Calculated properties

When the reaction Si-O + CH3OH → Si-OCH3 + H-O of one molecule with one Si-O bond in OSG (SiCOH) with one methyl group per three Si atoms (modeled as Si30C10O55H30) (attack at Si bearing 3 O and 1 C, leaving O attached to 2 Si with a bond angle of 151°, at one 1.63 Å bond selected for a low-energy product) is calculated with r2SCAN+rVV10 (remark: this method missed its lab check on reaction energies; the glass is a bond-switching model), the reaction energy ΔE referenced to the isolated molecule and the bare glass, negative if favorable is -0.80 eV. When the reaction HI* → H* + I* on Ru(0001) precovered with 3.1 Me-amd per nm² (1.59 nm² cell, Me-amd: N,N'-dimethylacetamidinate) is calculated with optB88-vdW//rev-vdW-DF2 (remark: not checked against measurements), the reaction energy E_rxn, non-interacting separate adsorbates is -2.19 eV. We ran r2SCAN+rVV10 on the reaction In-O + HF → In-F + H-O of one molecule with one In-O bond in amorphous InGaZnO4 (at one 2.1 Å bond picked for a low product, with the attacked In bonded to 5 O, and the leaving O to 2 In and 2 Zn at angles of 101°, 119° and 128° to the bond) (remark: this method missed its lab check on reaction energies; a learned potential made the glass; the search is unsure in glasses with a metal; the molecule falls apart with no barrier; the attacked bond doesn't fully break) and found that its reaction energy ΔE referenced to the isolated molecule and the bare glass, negative if favorable is -1.34 eV. When the surface reaction cyclo[C(CO)CHCHCHCH](ads) → cyclo[CCHCHCHCH](ads) + CO(ads) on Ir(100) is calculated with r2SCAN+rVV10//rev-vdW-DF2 (remark: not checked against measurements), the reaction energy E_rxn, non-interacting separate adsorbates is -0.61 eV. When the dissociation of adsorbed SiF2 into adsorbed SiF and F on Mo/Si-terminated tetragonal MoSi2(110) is calculated with r2SCAN+rVV10//rev-vdW-DF2 (remark: not checked against measurements), the reaction energy E_rxn, non-interacting separate adsorbates is 0.40 eV. When the reaction Ru(acac)2(CO)* → Ru(acac)2* + CO* on Al/Ru-terminated RuAl(110) (acac: acetylacetonate) is calculated with RPBE//rev-vdW-DF2 (remark: this method puts whole depositions too far uphill), the reaction energy E_rxn, non-interacting separate adsorbates is -0.51 eV. We ran optB88-vdW//rev-vdW-DF2 on CH3CH2CH(ads) → CH3CH2C(ads) + H(ads) on Al-terminated Ni2Al3(10-11) (remark: not checked against measurements) and found that its reaction energy E_rxn, non-interacting separate adsorbates is -0.43 eV. When the reaction HF* → F* + H* on Si-terminated PtSi(011) (axes b < a < c) precovered with 5.7 F per nm² (1.58 nm² cell) is calculated with r2SCAN+rVV10//rev-vdW-DF2 (remark: not checked against measurements; the surface itself rearranges; the layer rearranges into a lower form than its reference; an adsorbed state may be short-lived), the reaction energy E_rxn, non-interacting separate adsorbates is -0.48 eV. We ran optB88-vdW//rev-vdW-DF2 on the reaction CN* → C* + N* on Al-terminated D023-ZrAl3(110) (remark: not checked against measurements) and found that its reaction energy E_rxn, non-interacting separate adsorbates is -0.64 eV. When the reaction Cu(cyclo[CH2CH2CHCHCH2CHCHCH])(hfac)* → Cu(hfac)* + cyclo[CH2CH2CHCHCH2CHCHCH]* on Al/Cu-terminated η2-CuAl(001) (axes b < c < a) (hfac: hexafluoroacetylacetonate) is calculated with RPBE//rev-vdW-DF2 (remark: this method puts whole depositions too far uphill; close to its periodic image, so may depend on the cell's size), the reaction energy E_rxn, non-interacting separate adsorbates is -0.18 eV. When the reaction Si-H + H2 → Si-H + H2 of one molecule with one Si-H bond in silicon-rich amorphous SiN:H containing 13 at.% hydrogen (modeled as Si52N56H16) (typical Si–H bond (1.46 Å), Si coordinated by 1 H + 2 N + 1 Si, leaving H bonded to 1 Si) is calculated with r2SCAN+rVV10 (remark: this method missed its lab check on reaction energies; the glass is a bond-switching model; an exchange, so it measures only a rearrangement of the glass), the reaction energy E_rxn (w.r.t. the isolated molecule and bare glass, by-product outgassed, negative if downhill) is 0.00 eV. When SiH3Cl(ads) → SiH3(ads) + Cl(ads) on Me-amd-precovered (3.2 nm⁻²) Co/Si-terminated CoSi(100) (1.56 nm² cell, Me-amd: N,N'-dimethylacetamidinate) is calculated with RPBE//rev-vdW-DF2 (remark: not checked against measurements; the surface itself rearranges; the layer rearranges into a higher form than its reference, and a lower one may exist; it may split as it lands; the layer rearranges into a lower form than its reference; the layer has a lower arrangement that the search missed), the reaction energy E_rxn, non-interacting separate adsorbates is -0.57 eV.